PBEsol on HSE06 geometries gives Os incorporated on the Si sublattice (OsSi) in β-N4Si3 (charge +2, spin 1, about Cs symmetry, nucleus: N with 2 Si at 1.80 Å and 1 Os at 1.89 Å, 1.89 Å from the atom with the most spin) (remark: the ground state is unsure) a ¹⁴N Fermi contact hyperfine constant of 0.94 MHz, a ¹⁴N dipolar HFCC A_dip (A∥ = A_iso + 2A_dip) of 4.79 MHz, a ¹⁴N NQCC of 1.33 MHz and a Voronoi spin population of the atom of 0.239 electrons.

r2SCAN on HSE06 geometries predicts that the F–Zn complex (FN–ZnGa) in GaN (charge 0, spin 1/2, about C1 symmetry, nucleus: N with 4 Ga at 1.94 to 1.96 Å, 1.96 Å from the atom with the most spin, the higher in isotropic coupling's size of 2 such) (remark: this charge is never the stable one; in a test radical the isotropic part was over 25% off the all-electron value) has a ¹⁴N Fermi contact hyperfine constant of 31.4 MHz and a ¹⁴N dipolar HFCC A_dip (A∥ = A_iso + 2A_dip) of 2.94 MHz.

DD-PBE0 on HSE06 geometries predicts that N on B's site next to a vacancy of B in h-BN in P63/mmc (at the measured lattice, charge -2, spin 1/2, about C1 symmetry, nucleus: N with 1 N at 1.42 Å and 2 B at 1.44 to 1.47 Å, 1.42 Å from the atom with the most spin) has a ¹⁴N Fermi contact hyperfine constant of -1.66 MHz, a ¹⁴N dipolar HFCC A_dip (A∥ = A_iso + 2A_dip) of 2.08 MHz, a ¹⁴N NQCC of 4.88 MHz and a Voronoi spin population of the atom of 0.031 electrons.

HSE predicts that C on N's site next to Mg on Al's site in wurtzite AlN in P63mc (charge +1, spin 1/2, about C1 symmetry, nucleus: N with 1 C at 1.59 Å and 3 Al at 1.83 to 1.99 Å, 1.59 Å from the atom with the most spin) (remark: this charge is never the stable one) has a ¹⁴N Fermi contact hyperfine constant of 2.10 MHz, a ¹⁴N dipolar HFCC A_dip (A∥ = A_iso + 2A_dip) of 5.06 MHz, a ¹⁴N NQCC of 4.34 MHz, a η_EFG of 0.29, a Voronoi spin population of the atom of 0.082 electrons and a s-orbital spin population in the atom's PAW sphere of 0.002 electrons.

HSE gives the C–P complex (CN–PSi) in N2OSi2 in Cmc21, No. 36 (charge -1, spin 1/2, about C1 symmetry, nucleus: N with 2 Si at 1.72 to 1.73 Å and 1 P at 1.74 Å, 1.74 Å from the atom with the most spin) (remark: this charge is never the stable one) a ¹⁴N Fermi contact hyperfine constant of 24.1 MHz, a ¹⁴N dipolar HFCC A_dip (A∥ = A_iso + 2A_dip) of 1.57 MHz, a ¹⁴N NQCC of -2.98 MHz, a η_EFG of 0.61, a Voronoi spin population of the atom of 0.041 electrons and a s-orbital spin population in the atom's PAW sphere of 0.007 electrons.